Computed values

vdW-DF run on Hf3STe5 (P3m1) finished: electronic DOS in a window of about ±0.2 eV centered on the Fermi energy = 0.189 states/eV per atom
TM run on TaAl2 (P6/mmm), with the lattice vectors of ZrAl2 finished: electronic DOS in a window of about ±0.2 eV centered on the Fermi energy = 1.028 states/eV per atom, avg. Fermi velocity vF = 3.539 10⁵ m/s
HSEsol run on TaZr2W3C3 (P3m1) finished: electronic DOS in a window of about ±0.2 eV centered on the Fermi energy = 0.349 states/eV per atom
HSEsol run on PdCo8 (I4/mmm), +1% biaxial strain parallel to (001) (remark: doubtful: the cells may be in different spin or electronic states, so their differences needn't come from the stated change) finished: electronic DOS in a window of about ±0.2 eV centered on the Fermi energy = 0.438 states/eV per atom, degree of spin polarisation around EF = -52.74 %, maximum site-projected spin moment = 2.074 Bohr magnetons, E(ε) − E(0) = 1.589 meV/atom, ⟨σ∥⟩ (tension positive) = 1.869 GPa
DFT-r2SCAN run on ordered CuSnAs1.5Sb0.5 (C2) finished: electronic DOS in a window of about ±0.2 eV centered on the Fermi energy = 0.453 states/eV per atom, GH = 15.36 GPa, aggregate Young's modulus Y (VRH) = 42.66 GPa, VRH Poisson's ratio = 0.389, polycrystalline longitudinal sound velocity = 3.789 km/s, transverse wave speed cT in a polycrystalline solid = 1.616 km/s
MS-B86bl run on Cu3AlS4 (I-42m) finished: electronic DOS in a window of about ±0.2 eV centered on the Fermi energy = 0.725 states/eV per atom
DFT-r2SCAN run on CaPdNiP2 (I-4m2) finished: electronic DOS in a window of about ±0.2 eV centered on the Fermi energy = 0.413 states/eV per atom, ħω_p (directional average) = 4.809 eV, intraband plasma frequency ωp (E ∥ ab) = 4.298 eV, intraband plasma frequency ωp (E ∥ c) = 5.695 eV, orientationally averaged ρλ figure of merit = 12.41 10⁻¹⁶ Ω m², basal-plane ρλ = 14.80 10⁻¹⁶ Ω m²
DFT-PBEsol run on MoZn3Ga3 (R-3m) finished: electronic DOS in a window of about ±0.2 eV centered on the Fermi energy = 0.420 states/eV per atom, GH = 67.26 GPa, aggregate Young's modulus Y (VRH) = 169.3 GPa, stiffness matrix element C11 = 229.2 GPa, stiffness matrix element C12 = 77.45 GPa, stiffness matrix element C13 = 58.38 GPa
MVS run on ordered Hf3Te0.5Se1.5 (Amm2), +1.5% biaxial strain parallel to (001) finished: electronic DOS in a window of about ±0.2 eV centered on the Fermi energy = 0.306 states/eV per atom
r2SCAN+rVV10 run on TaRuNiCu (Pmmm) finished: electronic DOS in a window of about ±0.2 eV centered on the Fermi energy = 0.230 states/eV per atom
DFT-PBEsol run on AgAuSn (R-3m) finished: electronic DOS in a window of about ±0.2 eV centered on the Fermi energy = 0.302 states/eV per atom, GH = 18.84 GPa, aggregate Young's modulus Y (VRH) = 52.55 GPa, ħω_p (directional average) = 5.630 eV, intraband plasma frequency ωp (E ∥ ab) = 6.093 eV, intraband plasma frequency ωp (E ∥ c) = 4.567 eV
DFT-HSE06 run on LaYAl2 (Amm2), with the lattice vectors of LaYGa2 finished: electronic DOS in a window of about ±0.2 eV centered on the Fermi energy = 0.590 states/eV per atom, avg. Fermi velocity vF = 2.770 10⁵ m/s
r2SCAN+SOC run on RbRaF6 (Pm-3), +1% uniaxial deformation along [001] finished: electronic DOS in a window of about ±0.2 eV centered on the Fermi energy = 1.325 states/eV per atom, E(ε) − E(0) = 0.106 meV/atom, tension-positive uniaxial stress = 0.172 GPa
DFT-r2SCAN run on MoAl3Cu2 (P4/mmm) (remark: doubtful) finished: electronic DOS in a window of about ±0.2 eV centered on the Fermi energy = 0.536 states/eV per atom
DFT-PBEsol run on L12 CrNi3, +1% uniaxial deformation along [001] finished: electronic DOS in a window of about ±0.2 eV centered on the Fermi energy = 1.118 states/eV per atom, avg. Fermi velocity vF = 2.085 10⁵ m/s, degree of spin polarisation around EF = 79.41 %, maximum site-projected spin moment = 2.021 Bohr magnetons, E(ε) − E(0) = 0.719 meV/atom, tension-positive uniaxial stress = 2.096 GPa
DFT-HSE06 run on Mn3ZnC (Pm-3m), -1.2% biaxial strain parallel to (110) finished: electronic DOS in a window of about ±0.2 eV centered on the Fermi energy = 0.113 states/eV per atom, degree of spin polarisation around EF = 30.86 %, maximum site-projected spin moment = 3.650 Bohr magnetons, E(ε) − E(0) = 3.302 meV/atom, ⟨σ∥⟩ (tension positive) = -3.394 GPa; vs observed: unstrained Mn3ZnC (cubic, Pm-3m): ordered moment = 1.6 μB (for Mn, ferromagnetic cubic phase, between 233 K and 380 K)